Calculated properties

ordered Mg<sub>0.5</sub>Cd<sub>0.25</sub>Zn<sub>0.25</sub>Te (space group #25)
functional: PET-OMAD-S (machine-learned potential)
lowest optical phonon at the zone centre (negative if imaginary): 33.38 cm⁻¹